First-principles data

Crystal	Space group	Case	Theory	Remark	Result
Pt(111) (clean surface)	-	O atom (bonded to H and C, and to Pt of the surface) of intact adsorbed iPrOH, coverage 0.94 per nm²	RPBE ΔSCF on r2SCAN+rVV10 geometries	-	O 1s binding energy (referenced to the Fermi level, calibrated to one measured line) 532.16 eV
amorphous InGaZnO4 with a low mass density of 5.24 g cm⁻³	-	H atom (of a hydroxyl; nearest O at 0.987 and 1.76 Å; its O has Zn at 2.00 Å (which has 4 O), Zn at 2.06 Å (4 O), Zn at 2.11 Å (4 O)) at interstitial H (charge +1; as a hydroxyl; nearest metals Zn at 2.4 Å, Zn at 2.4 Å, Zn at 2.7 Å, In at 2.8 Å and Ga at 2.9 Å)	r²SCAN	such values missed their lab check, which had only other elements; a learned potential made the glass; includes a lasting rearrangement of the glass	²H C_Q 0.225 MHz; quadrupolar asymmetry parameter η_Q 0.08
OH adsorbed on Rh(211) precovered with 1.7 (MeCp) per nm²	-	1.78 nm² cell	optB88-vdW//rev-vdW-DF2	the same calculation in rev-vdW-DF2 missed its lab check on clean surfaces; the layer has a lower arrangement that the search missed; the clean surface's cell may differ in width	coverage-induced change in adsorption energy from the clean surface (positive if weaker) -0.05 eV
adsorbed H2 on RhAl(110) (mixed Al/Rh termination, I precoverage 4.9 nm⁻²)	-	1.01 nm² cell	rev-vdW-DF2	this method missed its lab check on clean surfaces	binding energy to the surface (negative if bound) -0.15 eV
α-Al2O3	#167	Mo interstitial defect, net spin 2 μB at charge +4 and 3 μB at charge +3	DD-r2SCAN	the same atoms are lower as another defect; an unsure charge correction; such values missed their lab check	vertical emission energy for radiative capture of an electron by the defect in charge state +4 6.65 eV; vertical photoionization energy for electron emission from charge state +3 9.09 eV; vertical emission energy for recombination of a valence band hole with the defect in charge state +3 1.06 eV; E_abs for hole photoemission to the valence band from q = +4 (vertical) 3.50 eV
chd adsorbed on Ru(0001) precovered with 1.9 chd per nm²	-	1.59 nm² cell, chd: 1,3-cyclohexadiene	optB88-vdW//rev-vdW-DF2	the same calculation in rev-vdW-DF2 missed its lab check on clean surfaces; the clean surface's cell may differ in width	coverage-induced change in adsorption energy from the clean surface (positive if weaker) 0.40 eV
one Ti interstitial in porous carbon-doped oxide (SiCOH) with a methyl-to-Si ratio of 2/3	-	charge +2, Fermi level at mid-gap, mean over cells' lowest sites	HSE06 on r2SCAN geometries	not checked against measurements; the glass is a bond-switching model	formation energy with μ_Ti set to the energy of an isolated Ti atom -2.95 eV
Al	#225	adsorbed F* on the (111) facet, unreconstructed, with the B step (close-packed, with a triangular microfacet), on the vicinal (332) surface with terraces 13.1 Å wide, one F per 8.5 Å of step	RPBE on rescaled PBEsol geometries	the same calculation in r2SCAN+rVV10 missed its lab check	step binding energy (most stable step site vs. most stable terrace site, positive if the step is favored) 0.37 eV; shift in step-edge energy per unit length for terrace-to-step transfer of fluorine -43 meV/Å; dilute-limit Boltzmann estimate of log10(best step site occupancy/best terrace site occupancy) at 25 °C 6.3; dilute-limit Boltzmann estimate of log10(best step site occupancy/best terrace site occupancy) at 200 °C 3.9; dilute-limit Boltzmann estimate of log10(best step site occupancy/best terrace site occupancy) at 400 °C 2.8
amorphous-phase Ga2O3	-	O atom (neighbours Ga at 1.82 Å (which has 5 O), Ga at 1.92 Å (5 O), Ga at 1.98 Å (5 O); 2.2 Å from the defect) at an O vacancy (charge 0; the missing O was bonded to 3 Ga; nearest metals Ga at 1.4 Å, Ga at 1.5 Å, Ga at 2.8 Å, Ga at 3.2 Å and Ga at 3.3 Å)	r²SCAN	not checked against measurements; a learned potential made the glass; with the core hole its sign may differ	initial-state O 1s core-level shift (CLS) from the mean O binding energy in the defect-free film 0.52 eV; initial-state ΔBE(O 1s) vs. the same atom without the defect 0.71 eV
perovskite-phase BaTiO3 with 2 indium substituted for titanium and 1 oxygen vacancy for every 8 formula units	-	lowest arrangement found, stress-free, space group P1	GGA-PBEsol	not checked against measurements	lowest zone-center optical phonon frequency of the 39-atom cell without LO-TO splitting 84 1/cm; frequency of the highest zone-center optical mode (39 atoms per cell, no LO/TO splitting) 832 1/cm
H-covered Ge(001)-2×1	-	reaction Sn (second layer) + Ge (top layer) → Sn (top layer) + Ge (second layer) (direct exchange between the top two layers; the two bonded atoms swap places directly, with no adatom or vacancy to help), 2.56 nm² cell	RPBE//r2SCAN+rVV10	not checked against measurements	E_a, largest rise from a local minimum to a saddle point 2.15 eV; ΔE‡_rev, largest rise from a minimum to a saddle 2.17 eV
gaseous RhCp(py)	-	name: (cyclopentadienyl)(pyridine)rhodium	binary-encounter-Bethe (BEB) theory on G0W0 levels//ωB97X-D3(BJ)	not checked against measurements	total electron-impact ionization cross section at the peak 33.3 Å²; energy of the electron-impact ionisation cross-section maximum 73 eV